Crystal, Symmetry, Theory, E_form [eV atom⁻¹]
HfVS2Se2, "C2/m, #12", rVV10, -1.11
BaPb2Nb2O8, R3m, PBEsol, -2.32